DFT results

According to r²SCAN+rVV10, the (0 0 1) surface plane of SrSbAs2 (C2/m) has a surface energy per unit area of 0.47 J/m^2. According to r²SCAN+rVV10, the zirconium silver arsenide ZrAg4As3 (I4/mmm) has a net magnetization of 0.00 μB per atom. According to r²SCAN, Ti4Ta intermetallic (P-1) has a net magnetization of 0.00 μB per atom. At the r²SCAN level, Cu2SiSeS2 (Imm2) shows a shear modulus of elasticity of 36 GPa and a Young's modulus of 94 GPa. According to r²SCAN, Al3C (P21/c) has a crystal density of 2.79 g/cm3, an E_hull (compound itself excluded from the hull) of 67 meV atom⁻¹, a cohesive energy of the solid of 4.66 eV/atom and a DOS at the Fermi level of 0.17 per eV per atom. According to r²SCAN, Cr3Ge2Te4 (Cm) has an atomic volume of 26.4 Å^3/atom. According to r²SCAN+rVV10, Y2RuO5(O2) (Pmc21) has a crystal density of 4.83 g/cm3, an E_hull (compound itself excluded from the hull) of 169 meV atom⁻¹, a cohesive energy of the solid of 5.78 eV/atom and a DOS at the Fermi level of 0.26 per eV per atom. At the r²SCAN+U+rVV10 level, the copper iridium oxide CuIr2O6 (C2/m) shows a net magnetization of 0.00 μB per atom. At the r²SCAN level, the (3-1-21) surface of Mn2SiO4 (R-3) (remark: perhaps lowered by a distortion) shows a surface energy per unit area of 1.16 J/m^2. At the r²SCAN level, the bismuth cadmium gold sulfide BiCd2AuS4 (Cmmm) shows an atomic volume of 21.2 Å^3/atom. According to r²SCAN+rVV10, CaHg2As2 (P-3m1) has a formation energy from the elements of -0.47 eV/atom. According to r²SCAN, the calcium scandium aluminum antimonide Ca3ScAlSb4 (R3c) (spin-paired calculation) has an atomic volume of 29.4 Å^3/atom. At the r²SCAN level, the molybdenum nitride Mo5N4 (Pnma) (spin-paired calculation) shows a theoretical energy band gap of 0.00 eV. At the r²SCAN+rVV10 level, NaIn4Bi3 intermetallic (P-3m1) shows a formation energy from the elements of -0.07 eV/atom. According to r²SCAN+U, the cesium nickel iron oxide Cs5Ni2Fe3O10 (I-42d) has a largest atom-resolved magnetic moment of 3.64 μB, a saturation magnetization of 0.00 T and a lowest energy among non-FM spin configurations, referenced to FM of -363 meV per magnetic atom. At the r²SCAN+U level, Li2CoO3 (Fddd) shows an altermagnetic (AM) stabilisation energy ΔE = min(E_non-AM) − min(EAM) of -4.7 meV per magnetic atom.